First-principles data

## SrCaS2 [P4/mmm]
r2SCAN+rVV10 results
V/N: 25 A^3/atom

## RuMgNa2H6 [Fm-3m]
DFT-r2SCAN results
volumetric mass density: 3.09 g/cc
energy relative to competing phases: 61 meV/atom
cohesion energy: 2.73 eV per atom

## Mo7Sb8S14 [P3]
r2SCAN+rVV10 results
formation energy from the elements: -0.7 eV per atom

## Zn7CuLi24P4 [P3m1], (20-21) slab
DFT-PBEsol results
surface formation energy: 0.8 J m-2